Simulation summary

formula & space group & case & theory & energy relative to the unstrained cell [meV/atom] & mean in-plane stress, positive in tension [GPa] \\
\hline
Ti3MoSi3Ge & Pm & -2% biaxial strain in the (001) plane & PET-MAD-S 1.6 (machine-learned potential) & 7.984 & -4.300 \\